formula, symmetry, case, functional, remark, result
LaMn₂BSi₂, "P4/mmm, No. 123", "substitutional C on the B site (C(B)), 1 out of 4", r²SCAN+rVV10, -, density of states within about 0.4 eV of the Fermi level 0.409 states/eV per atom; spin polarisation near the Fermi level -19.52 %; net spin moment of the cell 21.08 μB; largest spin moment on one atom 2.803 μB
BaPdN, "P4₂/mmc, No. 131", "substitutional C on the N site (C(N)), 1 out of 8", r²SCAN-L, doubtful: it includes the strain energy of another functional's geometry, substitution energy 1.43 eV